crystal	method	remark	result
InSe(0001) [R3m] on a CaI2(0001) [P-3m1] substrate	r2SCAN+rVV10	-	work of separation (WoS) 0.169 J/m²; shortest interatomic distance across the interface 3.82 Å; interface dipole 0.149 eV
Ba3MgNb2O9(11-20) [P-3m1] on a CdS(110) [F-43m] substrate	r2SCAN+rVV10	-	work of separation (WoS) 0.907 J/m²; shortest interatomic distance across the interface 2.23 Å; interface dipole -1.01 eV
Ba2MgWO6(111) [Fm-3m] on an AlGa3N4(010) [Cm] [wurtzite (11-20)] substrate	r2SCAN+rVV10	-	work of separation (WoS) 1.36 J/m²; shortest interatomic distance across the interface 1.81 Å; interface dipole -2.78 eV
I-42d CdSnP2(110) on I-42d CuBS2(110)	r2SCAN+rVV10	-	work of separation (WoS) 0.449 J/m²; shortest interatomic distance across the interface 2.18 Å; interface dipole -0.0112 eV
Fm-3m SrS(100) on Fm-3m CaSe(100)	r2SCAN+rVV10 with HSE06 band edges	-	barrier height for holes going from the film to the substrate -0.745 eV; barrier height for electrons going from the substrate to the film -0.175 eV
Ti/Cd2SeTe(001) Schottky contact	r2SCAN with HSE06 band edges	this method failed a lab check: a barrier's change between two contacts on one III–V crystal; this method failed a lab check: a barrier's change between two nitrides or other such compounds on Si or Ge	electron Schottky barrier -0.0854 eV; hole Schottky barrier 1.18 eV
PtSi(100) [Pnma]/BeS(111)B [F-43m] interface	r2SCAN+rVV10 with HSE06 band edges	this method failed a lab check: a barrier's change between two metals on one substrate	electron Schottky barrier 1.81 eV; hole Schottky barrier 2.27 eV
SrY2O4(001) [Pnma] on a ZnTe(110) [F-43m] substrate	r2SCAN+rVV10	-	work of separation (WoS) 0.544 J/m²; shortest interatomic distance across the interface 1.96 Å; interface dipole -1.14 eV
SrMg2Bi2(0001) [P-3m1]/InP(111)B [F-43m] heterojunction	r2SCAN+rVV10 with HSE06 band edges	-	barrier height for holes going from the film to the substrate 0.582 eV; barrier height for electrons going from the substrate to the film -0.235 eV
GaAs0.125Sb0.875/Al0.4375Ga0.5625As0.125Sb0.875, (001) orientation, at the in-plane lattice constant of InP	HSE06 + SOC	-	barrier height for electrons going from the first layer to the second layer 0.123 eV; barrier height for holes going from the first layer to the second layer 0.206 eV; calculated energy gap of the first layer 0.659 eV; calculated energy gap of the second layer 0.989 eV
P63/mmc Re(10-10) on C2/c Li3TaO4(001)	r2SCAN+rVV10 with HSE06 band edges	this method failed a lab check: a barrier's change between two metals on one substrate	electron Schottky barrier 2.16 eV; hole Schottky barrier 4.00 eV
Fm-3m Al(100) on Fm-3m RbF(100), fit 2	r2SCAN+rVV10 with HSE06 band edges	this method failed a lab check: a barrier's change between two metals on one substrate	electron Schottky barrier 2.71 eV; hole Schottky barrier 5.03 eV